Formula	Space group	System	Theory	Remark	Result
alpha-aluminum fluoride	R-3c, no. 167	interstitial Li atom, using elemental reference phases for the atomic chemical potentials	r2SCAN with HSE06 band edges	a lower state may be missing; not checked against measurements	formation energy with Fermi level in mid gap -2.44 eV; most stable charge with Fermi level in mid gap 1 e
gas-phase dissociative ionization e⁻ + Ti(CH2SiMe3)Cl3 → TiCl3⁺ + CH2SiMe3 + 2 e⁻	-	-	B2GP-PLYP-D3(BJ)//ωB97X-D3(BJ)	not checked against measurements	thermochemical threshold energy at 0 K 11.34 eV
amorphous SiO2 surface with an OH density of 4.1 nm⁻²	-	reaction O-H* + Ru(EtCp)(NC4H4) → O-Ru(EtCp)* + pyrrole (Ru(EtCp)(NC4H4) = (ethylcyclopentadienyl)(pyrrolyl)ruthenium) at a full inhibitor layer of bis(dimethylamino)dimethylsilane (bound by SiMe2(NMe2)2 + H* → SiC4H12N* + C2H7N; 2.1 per nm²), surface cell area 1.45 nm²	optB88-vdW//r2SCAN+rVV10	not checked against measurements; one patch of a glass that a learned potential made; the slab has a lower form	reaction energy (from the separated reactants to the adsorbed products) 0.08 eV; reaction energy (from the separated reactants to the separated products) 0.98 eV
amorphous In-Ga oxide (In:Ga = 1:1)	-	O atom (bonded to 3 In and 1 Ga at 1.95 to 2.39 Å), defect-free, quenched sample 2	LAK on r2SCAN geometries	such values missed their lab check; a learned potential made the glass	quadrupole coupling C_Q of ¹⁷O 2.77 MHz
dissociation of adsorbed Rh(CH2CHCH) into Rh* and CH2CHCH* on Rh(211)	-	-	r2SCAN+rVV10//rev-vdW-DF2	the same calculation in rev-vdW-DF2 missed its lab check; the saddle has no imaginary mode on a rigid slab; the slab's lower magnetic state isn't used	activation barrier from the adsorbed reactant 0.41 eV
decomposition of adsorbed CH3C to adsorbed CH3 and adsorbed atomic carbon on the Ru(10-15) surface	-	-	harmonic transition-state theory on optB88-vdW//rev-vdW-DF2	the same calculation in rev-vdW-DF2 missed its lab check on barriers	log10 of the forward rate constant in s⁻¹ (200 °C) 1.2; log10 of the forward rate constant in s⁻¹ (300 °C) 3.2; log10 of the forward rate constant in s⁻¹ (400 °C) 4.7; log10 of the backward rate constant in s⁻¹ (300 °C, per site at unit coverages) 2.3
Al1 Ir1	Pm-3m, no. 221	-	PBEsol + non-self-consistent spin-orbit coupling on rescaled r2SCAN geometries	not checked against measurements	bulk ballistic conductance per area at 300 K (along [010]) 0.326 ×10¹⁵ S/m²
initially bare amorphous InGaZnO4, after adsorbing 1.7 HF per nm²	-	removal of one surface atom as ZnF2(g), 1.16 nm² cell	HSE06//r2SCAN+rVV10	not checked against measurements; a rebuilt layer, which a real surface needn't reach; an upper bound; one patch of a glass that a learned potential made	removal energy (at the easiest site found, with any ligands taken from the surface) 4.54 eV
gaseous Cu2(iPr-amd)2 in the saturated vapor over solid Cu2(iPr-amd)2	-	molecular solid crystallizing in C2/c, primitive cell containing 4 formula units	r2SCAN-D4//rev-vdW-DF2	the same calculation in rev-vdW-DF2 missed its lab check on differences between like compounds; melting and decomposition are ignored; this method overstates metal-organics' vapor pressures, on average over tenfold; a very soft mode may overstate the entropy and pressure	mole fraction (at the temperature where the vapor pressure is 1 Torr) 1
clean Si(111)-2×2 with adatoms	-	band of the bend of SiH bonded to four Si (2 modes per cell) at the reacting site after the step SiH3CH3(g) → SiH2CH3* + H* (at an adatom and the nearest rest atom (bare Si and bare Si)), 1.5 nm² surface cell	r2SCAN+rVV10	the product may have lower forms	harmonic wavenumber (intensity-weighted mean) 574 cm-1; harmonic wavenumber with D in place of H 422 cm-1
gas-phase EI fragmentation MoO2I + e⁻ → [MoO2]⁺ + I + 2e⁻	-	-	r2SCAN-D4//ωB97X-D3(BJ)	not checked against measurements	thermochemical threshold energy at 0 K 11.92 eV
amorphous In-Ga-Zn oxide (In:Ga:Zn = 4:2:3)	-	In atom (bonded to 5 O; to 6 O without the defect; 2.27 Å from the defect) at an O vacancy (charge +2; the missing O was bonded to 2 In, 1 Ga and 1 Zn; nearest metals Zn at 2.0 Å, In at 2.3 Å, In at 2.4 Å, Ga at 2.5 Å and Ga at 2.7 Å)	r²SCAN	such values missed their lab check, which had only other elements; a learned potential made the glass	quadrupole coupling C_Q of ¹¹⁵In 362 MHz; field-gradient asymmetry η 0.36
bixbyite indium oxide	-	interstitial Mg atom	DD-RSH-CAM + a hydrogenic model with r2SCAN's band mass	a lower state may be missing; the host's gap may be too wide; this method missed its lab check	transition level above valence band (+2/+1) 3.58 eV; transition level below conduction band (+2/+1) 0.10 eV; transition level above valence band (+1/0) 3.65 eV; transition level below conduction band (+1/0) 0.03 eV
isolated Zr atom on free-standing monolayer 1H-MoS2 with one ring bounded by three vacant S columns	-	adsorbed state, relaxed	r2SCAN+rVV10	-	Bader charge of Zr 1.35 e; Hirshfeld moment of Zr 0.01 μB; net spin moment 0 μB; shortest Zr-Mo distance 2.62 Å; shortest Zr-S distance 2.79 Å
the reaction MoCp2* → Mo(cyclo[CCHCHCHCH])(Cp)* + H* on Mo(111)	-	-	rev-vdW-DF2	this method puts whole depositions too far uphill	reaction energy (each species adsorbed separately) -0.19 eV
the gas-phase ligand exchange MoF6 + Al(CH3)2Cl → MoClF5 + Al(CH3)2F	-	-	PW6B95-D3(BJ)//ωB97X-D3(BJ)	not checked against measurements	transition-state enthalpy at 298 K (relative to the separated reactants, singlet path, step 1 of 2) -11.3 kJ/mol
Ni substituting for Si at the (110) twin boundary in MnP-type NiSi	-	1.47 solute atoms per nm²	PBEsol + Landauer transport	the same calculation in r2SCAN missed its lab check on pure metals' clean boundaries; may not be converged	specific resistance added to the clean boundary's 0.13 fΩ m²; specific resistance 1.28 fΩ m²; mean electron reflection probability 44.1 %; Landauer conductance per area 0.3452 ×10¹⁵ S/m²
one Cr atom on free-standing monolayer 1T-ZrS2 with one S vacancy in the upper face	-	where it lands from below	r2SCAN+rVV10	the spin state depends on the k-mesh	Hirshfeld moment of Cr 3.61 μB; net spin moment 2 μB
the aqueous oxidation of the Si-Ge bond of SiH2(GeH3)-GeH3 (a cluster model of SiGe) by H2O2 with H3O⁺	-	3 further explicit waters, etchant at 1 mol/L, its parts already together, one-step oxidation	PBE0-D3(BJ)/SMD//B3LYP-D4	this method missed its lab check; ωB97M-V's barriers for Ge and SiGe are far above those from measured etch rates	Gibbs energy barrier at 25 °C (largest rise from the reactants or any minimum reached first) 121.4 kJ/mol; log10 of the Eyring rate per bond in s⁻¹ (25 °C, 1 mol/L of preassociated etchant) -8.5
hydroxyl-covered monoclinic HfO2(-111) with OH densities of 2.3 nm⁻² (terminal) and 2.3 nm⁻² (bridging)	-	Cl atom (in Cl2Hf; bonded to Hf) of the adsorbed product of the step O-H* + O-HfCl3* → (O)2HfCl2* + HCl (earlier: HfCl4 binds at O-H and loses Cl as HCl), adsorbate coverage of 0.76 per nm²	HSE06 ΔSCF on r2SCAN+rVV10 geometries	its lab check passed, but had no case like this; the product may have lower forms	core-level Cl 2p3/2 binding energy (from the vacuum level of the adsorbate-free surface, calibrated to one measured line) 204.30 eV
an isolated pair of neutral Li and Hg atoms	-	lowest electronic state found, relative to the separate atoms	scalar-relativistic Hartree-Fock	not checked against measurements	interaction energy (2.6 Å apart) 0.249 eV
anatase modification of TiO2	-	film orientation: (001), biaxial strain: +0.5%, space group: I41/amd, axes: ideal anatase cell with a ≤ b	DFT-LDA	the same calculation in PBEsol on the r2SCAN+rVV10 structure missed its lab check	optical permittivity along a 6.91; optical permittivity along b 6.91; optical permittivity along c 6.32
one Ta atom on free-standing monolayer 1H-MoS2 with two neighbouring empty S columns	-	-	RPBE on r2SCAN+rVV10 geometries	not checked against measurements; leaving the opening costs more	barrier to pass through the sheet from where it lands 1.75 eV
gas-phase dissociative ionization e⁻ + GaH3(py) → GaH3⁺ (as loosely held pieces) + pyridine + 2 e⁻	-	py: pyridine	ωB97M-V//ωB97X-D3(BJ)	not checked against measurements	thermochemical threshold energy at 0 K 11.16 eV
polar orthorhombic ZrO2 with both Sn substitution (6.25% of cation sites) and uncompensated O-site vacancies (1.56% of O sites)	-	σ = 0, Zr30Sn2O63 SQS (one configuration), homogeneous P reversal through P4_2/nmc	DFT-LDA	not checked against measurements	switching barrier 37.3 meV per formula unit; energy of the reversed state relative to the start, with the dopants left in place 27.4 meV per formula unit; spontaneous polarization (half the charge switched along c) 50.7 μC/cm²
substrate-free ZrO2 film 6 cation layers thick, cut parallel to the (010) plane of the antipolar Pbca crystal	-	indexed using lattice parameters 10.1, 5.3 and 5.1 Å, applied biaxial strain of +3%, nothing adsorbed	r2SCAN+rVV10	not checked against measurements; it may have no barrier to the lower form; only metastable	mean cation Bader charge in cation layer 1 (counted from the surface, mean of both faces) 2.60 e; mean cation Bader charge in cation layer 2 (counted from the surface, mean of both faces) 2.66 e; mean cation Bader charge in cation layer 3 (counted from the surface, mean of both faces) 2.68 e
elementary step AlHCl2* → AlCl2* + H* on the Al-terminated (110) surface of γ-TiAl	-	-	rev-vdW-DF2	this method missed its lab check	activation barrier from the adsorbed reactant 0.11 eV; energy of the transition state relative to the gas-phase reactant -1.85 eV
amorphous Al2O3 surface with an OH density of 7.2 nm⁻²	-	reaction O-H* + HfCl4 → O-HfCl3* + HCl at a full inhibitor layer of bis(dimethylamino)dimethylsilane (bound by SiMe2(NMe2)2 + H* → SiC4H12N* + C2H7N; 1.8 per nm²), less one molecule per cell,, 1.11 nm² periodic slab, gas held at 10 Pa	transition-state theory on r2SCAN+rVV10	not checked against measurements; one patch of a glass that a learned potential made; the slab has a lower form; with estimated vibrations	log10 of the net rate per site in s⁻¹, ignoring competing reactions (150 °C) 1.2; log10 of the net rate per site in s⁻¹, ignoring competing reactions (250 °C) 3.4; log10 of the net rate per site in s⁻¹, ignoring competing reactions (350 °C) 4.0
Ge(001) 2×1 surface without co-adsorbates	-	reaction GeH2* → GeH* + H* (decomposition of an adsorbed fragment; the group's H moves to a surface Ge atom that is two bonds from its site) bridging the two atoms of one dimer (Ge and Ge), 2.56 nm² supercell	transition-state theory on RPBE//r2SCAN+rVV10	r2SCAN+rVV10 missed its lab check on barriers	log10 of the rate constant of crossing the barrier in s⁻¹ (300 °C) 6.1; log10 of the rate constant of crossing the barrier in s⁻¹ (400 °C) 7.2; log10 of the rate constant of crossing the barrier in s⁻¹ (500 °C) 7.9
gas-phase reaction Ge(dmamp)2 + H2O → Ge(OH)(dmamp) + Hdmamp	-	dmamp: 1-dimethylamino-2-methyl-2-propoxo	r2SCAN-D4//PBE0-D3(BJ)	not checked against measurements; the barrier from the reactants' complex may be much higher	activation enthalpy at 298 K (one step, from separated reactants) 49.2 kJ/mol
gas-phase reaction Mo(O)Et4 → Mo(O)Et3 + Et	-	-	a collision-limit estimate on ωB97M-V//PBE0-D3(BJ)	not checked against measurements	log10 of an upper bound on the high-pressure rate constant in s⁻¹ (200 °C) 7.6; log10 of an upper bound on the high-pressure rate constant in s⁻¹ (300 °C) 10.0; log10 of an upper bound on the high-pressure rate constant in s⁻¹ (400 °C) 11.6
In1 Pd3	Pm-3m, no. 221	crystal structure from r2SCAN	HSE	-	mean Fermi velocity 7.92 ×10⁵ m/s